Computed values

* Sc5As4S (I4/m): DFT-PBEsol bulk modulus 96 GPa